Computed values

Cs3KRb2O6 (Imm2), -1.2% biaxial strain in the (001) plane by PBEsol -> mean atomic volume 22.9 A^3/atom